Simulation summary

crystal  case  functional  remark  result
V_Si near the interface of SiO2 on the polar faces of 4H-SiC  0.7 Å into the 4H-SiC from interface 1, the Si face, (0001), of 4H-SiC against SiO2, at a site bonded to 3 C + 1 O  HSE06  one site in one model; a metastable level; the defect moves or rebonds away from this site; includes a wider rearrangement of the stack; its rebonding leaves an atom further out short of a bond; a broken-symmetry spin state; this method missed its lab check  E(0/-1) − EV in terms of the 4H-SiC valence band edge 2.51 eV; E_CBM − ε(0/-1) in 4H-SiC 0.62 eV; E(0/-1) − EV, with EV of amorphous SiO2 4.69 eV; trap depth below the conduction band of amorphous SiO2, 0/-1 transition 2.78 eV
interstitial hydrogen near the 4H-SiC(0001)/Al2O3 interface  3.7 Å into the amorphous Al2O3 from interface 1, the Si face, (0001), of 4H-SiC against Al2O3, bonded to 1 O at charge +1, bonded to 2 Al at charge -1  TASK  one site in one model; a metastable level in HSE06; its depth differs with its charge; the same calculation in HSE06 missed its lab check  E(0/-1) − EV in terms of the 4H-SiC valence band edge 0.15 eV